| Formula | Space group | Method | Result |
|---|---|---|---|
| CsCuIBr6 | P1 | r²SCAN+rVV10 | occupation n_5p per Cs atom 6.0; DOS-weighted average of E − E$_{VBM}$ over occupied Cs 5p states -6.87 eV; occupation n_3d per Cu atom 9.4; DOS-weighted average of E − E$_{VBM}$ over occupied Cu 3d states -1.99 eV; occupation n_5p per I atom 4.2; DOS-weighted average of E − E$_{VBM}$ over occupied I 5p states -3.68 eV |
| HfPd$_9$Sn$_2$ | P4/mmm, no. 123 | r²SCAN | occupation n_5d per Hf atom 2.7; E$_F$-referenced center of mass of the occupied Hf 5d partial DOS -3.33 eV; occupation n_4d per Pd atom 9.3; E$_F$-referenced center of mass of the occupied Pd 4d partial DOS -3.07 eV; occupation n_5s per Sn atom 1.4; E$_F$-referenced center of mass of the occupied Sn 5s partial DOS -7.73 eV |
| Zr$_{10}$Sn$_3$Sb$_3$ | P-62m, no. 189 | r²SCAN | occupation n_4d per Zr atom 3.2; E$_F$-referenced center of mass of the occupied Zr 4d partial DOS -1.98 eV; occupation n_5s per Sn atom 1.3; E$_F$-referenced center of mass of the occupied Sn 5s partial DOS -8.22 eV; occupation n_5p per Sn atom 3.0; E$_F$-referenced center of mass of the occupied Sn 5p partial DOS -2.95 eV |
| C16H28N2O16S2 | P-1 | r²SCAN+rVV10 | occupation n_2p per C atom 2.7; DOS-weighted average of E − E$_{VBM}$ over occupied C 2p states -5.14 eV; occupation n_1s per H atom 0.5; DOS-weighted average of E − E$_{VBM}$ over occupied H 1s states -6.75 eV; occupation n_2p per O atom 4.8; DOS-weighted average of E − E$_{VBM}$ over occupied O 2p states -3.94 eV |
| Y$_3$As$_2$P | Fddd, no. 70 | r²SCAN | occupation n_4d per Y atom 1.9; occupation n_4s per As atom 1.5; E$_F$-referenced center of mass of the occupied As 4s partial DOS -10.31 eV; occupation n_4p per As atom 4.0; E$_F$-referenced center of mass of the occupied As 4p partial DOS -2.20 eV; occupation n_3p per P atom 4.0 |
| CuTa2O6 | P-1 | r²SCAN+U | occupation n_3d per Cu atom 9.2; DOS-weighted average of E − E$_{VBM}$ over occupied Cu 3d states -3.08 eV; occupation n_5d per Ta atom 2.4; DOS-weighted average of E − E$_{VBM}$ over occupied Ta 5d states -3.90 eV; occupation n_2p per O atom 4.9; DOS-weighted average of E − E$_{VBM}$ over occupied O 2p states -2.75 eV |
| C8H9NO4S | P-1 | r²SCAN+rVV10 | occupation n_2p per C atom 2.8; DOS-weighted average of E − E$_{VBM}$ over occupied C 2p states -5.02 eV; occupation n_1s per H atom 0.6; DOS-weighted average of E − E$_{VBM}$ over occupied H 1s states -6.15 eV; occupation n_2p per O atom 4.7; DOS-weighted average of E − E$_{VBM}$ over occupied O 2p states -4.08 eV |
| HfIr2Au | P4/mmm | r²SCAN | occupation n_5d per Hf atom 3.0; E$_F$-referenced center of mass of the occupied Hf 5d partial DOS -3.60 eV; occupation n_5d per Ir atom 8.0; E$_F$-referenced center of mass of the occupied Ir 5d partial DOS -2.83 eV; occupation n_5d per Au atom 9.4; E$_F$-referenced center of mass of the occupied Au 5d partial DOS -5.62 eV |
| Y3IrI3 | P21/m | r²SCAN+rVV10 | occupation n_4d per Y atom 2.0; E$_F$-referenced center of mass of the occupied Y 4d partial DOS -2.97 eV; occupation n_5d per Ir atom 7.9; E$_F$-referenced center of mass of the occupied Ir 5d partial DOS -2.94 eV; occupation n_5p per I atom 5.3; E$_F$-referenced center of mass of the occupied I 5p partial DOS -4.86 eV |
| Ti$_2$MnPt | P4/mmm, no. 123 | r²SCAN | occupation n_3d per Ti atom 2.9; E$_F$-referenced center of mass of the occupied Ti 3d partial DOS -2.55 eV; occupation n_3d per Mn atom 6.0; E$_F$-referenced center of mass of the occupied Mn 3d partial DOS -1.85 eV; occupation n_5d per Pt atom 8.9; E$_F$-referenced center of mass of the occupied Pt 5d partial DOS -4.58 eV |
| Sm$_7$VO$_4$Se$_8$ | Pbam, no. 55 | r²SCAN | occupation n_4p per Se atom 4.7; DOS-weighted average of E − E$_{VBM}$ over occupied Se 4p states -2.54 eV |
| FrLaHgSe$_3$ | Cmcm, no. 63 | r²SCAN+rVV10 | occupation n_5d per La atom 1.8; occupation n_4f per La atom 0.2; DOS-weighted average of E − E$_{VBM}$ over occupied La 4f states -0.71 eV; occupation n_5d per Hg atom 9.9; DOS-weighted average of E − E$_{VBM}$ over occupied Hg 5d states -6.37 eV; occupation n_4p per Se atom 4.9 |
| C$_{16}$H$_6$CuN$_8$ | P-1, no. 2 | r²SCAN+rVV10 | occupation n_3d per Cu atom 9.6; E$_F$-referenced center of mass of the occupied Cu 3d partial DOS -1.07 eV; occupation n_2p per C atom 2.6; E$_F$-referenced center of mass of the occupied C 2p partial DOS -6.18 eV; occupation n_2p per N atom 3.6; E$_F$-referenced center of mass of the occupied N 2p partial DOS -4.55 eV |
| Ga$_3$O$_3$N | P-6, no. 174 | r²SCAN | occupation n_4s per Ga atom 0.6; DOS-weighted average of E − E$_{VBM}$ over occupied Ga 4s states -7.03 eV; occupation n_4p per Ga atom 0.8; DOS-weighted average of E − E$_{VBM}$ over occupied Ga 4p states -4.22 eV; occupation n_2p per O atom 4.9; DOS-weighted average of E − E$_{VBM}$ over occupied O 2p states -4.00 eV |
| BiAuSe | P3m1, no. 156 | r²SCAN+rVV10 | occupation n_6s per Bi atom 1.9; E$_F$-referenced center of mass of the occupied Bi 6s partial DOS -11.08 eV; occupation n_6p per Bi atom 2.8; E$_F$-referenced center of mass of the occupied Bi 6p partial DOS -3.75 eV; occupation n_5d per Au atom 9.5; E$_F$-referenced center of mass of the occupied Au 5d partial DOS -4.88 eV |
| KSO$_2$Br | Pmmn, no. 59 | r²SCAN+rVV10 | occupation n_3p per K atom 6.0; DOS-weighted average of E − E$_{VBM}$ over occupied K 3p states -12.39 eV; occupation n_3p per S atom 2.3; DOS-weighted average of E − E$_{VBM}$ over occupied S 3p states -6.09 eV; occupation n_4p per Br atom 5.5; DOS-weighted average of E − E$_{VBM}$ over occupied Br 4p states -1.53 eV |